DFT results

FeMnCsO6 [P-31m] was studied in PET-OMat-S (machine-learned potential) (remark: not the ground state), where its c44 equals 10.51 GPa, its VRH Poisson's ratio equals 0.355, its polycrystalline P-wave velocity equals 3.927 km/s, its polycrystalline shear wave velocity equals 1.859 km/s and its Debye temperature from elastic constants equals 245.4 K. Within DFT (r2SCAN), BaSCl [C2/m] is found to have a V/N of 30 A^3/atom. BAl6N6Sb [R3m] was studied in DFT (r2SCAN), where its average DOS within approximately ±0.4 eV of the Fermi level equals 0.069 states/eV per atom. RhCo5Ni4 [P3m1] (-1.5% biaxial strain in the (0001) plane) was studied in DFT (PBEsol), where its strain component in the direction normal to (0001) equals 0.955 %. Ag2ZnSiO4 [I-4] was studied in DFT (PBEsol), where its threshold energy for strong absorption (10 per micrometer) equals 3.383 eV, its reflectivity at 589 nm equals 13.47 %, its 589 nm refractive index equals 2.125, its 589 nm extinction coefficient equals 0.240, its 193 nm refractive index equals 2.172 and its 193 nm extinction coefficient equals 0.799. Within DFT (r2SCAN), BaCsI3 [Cmcm] is found to have an electron band mass of 0.71 m₀. 2H-CuYO2 (-4.5% biaxial strain in the (0001) plane) was studied in GW (G0W0@r2SCAN), where its calculated band gap E_g equals 3.6 eV. When unstrained CuYO2 (phase not stated) is measured, the optical gap is 3.5 eV. IrFeNb2 [P4/mmm] (on the lattice of Hf2FeIr) was studied in DFT (PBEsol), where its net magnetization equals 0.5 μ_B/atom.